Calculations on ZnMgO2 (P4/mmm) (+1.2% isotropic strain within the (001) plane) with PBE yield a direction-averaged hole mass mh (harmonic mean) of 0.769 m₀. With PET-MAD-S 1.6 (machine-learned potential), we obtain for WMgBa2Se6 (Fm-3m) (remark: without LO-TO splitting) an ω_max(Γ) of 270 cm-1.